First-principles data

Compound; Symmetry; System; Theory; Result
cristobalite-like GeSe2; I-42d; interstitial Au; DD-RSH-CAM; "Au–Se nearest-neighbour bond length for charge +1 2.60 Å; Au–Se nearest-neighbour bond length for charge 0 2.56 Å"
MgZn3Se4; P-43m; Zn-site Au, an ordered alloy; HSE06; "Au–Se nearest-neighbour bond length for charge +1 2.51 Å; Au off-site displacement, q = +1 0.13 Å; Au–Se nearest-neighbour bond length for charge -1 2.57 Å; Au off-site displacement, q = -1 0.01 Å"